{"compound": "α-cristobalite SiO2(101) with 4.9 NH2/nm²", "system": "reaction N-H* + Si2Cl6 → N-Si(SiCl3)Cl2* + HCl (first ligand exchange; SiCl3 = trichlorosilyl), 1.63 nm² supercell", "method": "r2SCAN+rVV10", "remark": "the surface is metastable, as it has a lower form", "length of the new Si-N bond in the product [Å]": 1.68}
{"compound": "β-Si3N4(0001) terminated with 6.0 NH2 and 6.0 NH groups per nm²", "system": "reaction Hf-N-H* + SiH2I2 → Hf-N-SiH2I* + HI (next cycle's ligand exchange; following N-H* + HfCl4 → N-HfCl3* + HCl and then N-HfCl3* + NH3 → N-HfCl2(NH2)* + HCl and then N-HfCl2(NH2)* + NH3 → N-HfCl(NH2)2* + HCl and then N-HfCl(NH2)2* + NH3 → N-Hf(NH2)3* + HCl; the grafted Hf is bonded to one N and two NH2 of the surface), 1.50 nm² supercell", "method": "r2SCAN+rVV10", "length of the new Si-N bond in the product [Å]": 1.68}
{"compound": "amorphous Si2N2O with 1.7 NH2, 3.4 OH and 3.4 NH per nm²", "system": "reaction N-H* + SiCl4 → N-SiCl3* + HCl, 1.18 nm² cell", "method": "r2SCAN+rVV10", "remark": "its edge-sharing tetrahedra may be unusually reactive; one patch of a glass that a learned potential made; the slab has a lower form", "length of the new Si-N bond in the product [Å]": 1.68}
{"compound": "clean GaN(10-10)", "system": "reaction SiH4(g) → SiH3* + H* (dissociative adsorption; SiH3 goes to the N atom and H to the Ga atom) at two top atoms that surface each other across a trough (bare Ga and bare N), 1.32 nm² cell", "method": "r2SCAN+rVV10", "length of the new Si-N bond in the product [Å]": 1.74, "length of the new H-Ga bond in the product [Å]": 1.59}